Simulation summary

TaSnPtS6 [Cm], sheet, 1 layer by rVV10 → energy of cleavage 0.40 J m⁻²
trigonal PtSnMoS6 [P312], two-dimensional structure, N = 3 layers by r²SCAN+rVV10 → energy of cleavage 0.27 J m⁻²
trigonal InGaSe2 [P3m1], two-dimensional structure, 1L by r²SCAN+D3(BJ) → energy of cleavage 0.25 J m⁻²
GaAlSeS [P3m1], sheet, 2 layers by rVV10 → energy of cleavage 0.33 J m⁻²
monoclinic TaMoS2Te2 [Pm], two-dimensional structure, 1L by rVV10 → energy of cleavage 0.54 J m⁻²
monoclinic Hf3SnS8 [P2/m], two-dimensional structure, N = 2 layers by r²SCAN+D3(BJ) → energy of cleavage 0.34 J m⁻²
orthorhombic TaO2I [Cmcm], two-dimensional structure, N = 2 layers by SevenNet-0+D3(BJ) (machine-learned potential) → energy of cleavage 0.29 J m⁻²
monoclinic zirconium trisulphide [P2_1/m], two-dimensional structure, 1L by HSE06+D3 → energy of cleavage 0.26 J m⁻²
stage-2 lithiated graphite (LiC12), two-dimensional structure, 1L by rev-vdW-DF2 → energy of cleavage 0.46 J m⁻²
rhombohedral LaHCl2 [R3m], two-dimensional structure, N = 3 layers by PET-OMAD-S+D3(BJ) (machine-learned potential) → energy of cleavage 0.36 J m⁻²
orthorhombic YFBr2 [Immm], two-dimensional structure, N = 4 layers by MACE-MPA-0+D3(BJ) (machine-learned potential) → energy of cleavage 0.22 J m⁻²
rhombohedral In2ZrI6 [R-3], two-dimensional structure, N = 2 layers by rVV10 → energy of cleavage 0.28 J m⁻²